[mTASK] CaSi2 in I41/amd: density of states within about 0.4 eV of the Fermi energy = 0.219 states/eV per atom
[HSE12] CoSi in Pnma: calculated band gap = 0.00 eV
[HSE06] Rb2CuAuC4 in P4/mmm, no. 123, superlattice, 2/2 stacking: median of the optical transition energies = 6.352 eV
[PBEsol] Zr3Pt2Ni in P21/m, no. 11: volume = 17.9 Å3/atom
[r2SCAN] LaSc3As4 in Cmmm, no. 65: heat of formation = -1.60 eV atom⁻¹
[r2SCAN] SnMoO4 in I41md, no. 109: heat of formation = -1.96 eV atom⁻¹
[PBEsol] MgZnC in F-43m, 1 + 1 superlattice: directionally averaged hole effective mass (harmonic mean) = 0.195 m_0, isotropic shear modulus μ (Hill approximation) = 80.22 GPa, E_Hill = 196.9 GPa, highest Gamma-point phonon wavenumber of the calculated cell = 427.0 1/cm, νH = 0.227, longitudinal wave speed cL in a polycrystal = 6.960 km s⁻¹
[TM] Cs5KSbAs in P3m1, no. 156, superlattice, 2/2 stacking: density of states within about 0.4 eV of the Fermi energy = 0.644 states/eV per atom
[PET-OMat-S (machine-learned potential)] Sc3Ru2Fe in Cmmm, no. 65: Debye temperature (elastic) = 317.2 K
[PBEsol] Sc2Ru in P4/mmm, no. 123: density of states within about 0.4 eV of the Fermi energy = 0.924 states/eV per atom
[r2SCAN] Ba3SrCa4Si4 in Pm, no. 6: average electron effective mass = 0.28 m_0
[MACE-MPA-0+D3(BJ) (machine-learned potential)] SnGeSe4 in I-4, no. 82, superlattice, 3/3 stacking: heat of formation = -0.30 eV atom⁻¹